Computed values

Compound & Symmetry & Method & Remark & Result \\
\hline
TiRuSi & P-62m & PBEsol & - & formation energy -0.88 eV/atom \\
NbIrTiAl & F-43m & PBEsol & not the ground state & density of states within about 0.2 eV of the Fermi level 1.030 states/eV per atom; mean Fermi velocity 2.409 10⁵ m/s; spin polarisation near the Fermi level -0.67 %; largest spin moment on one atom 1.149 μB \\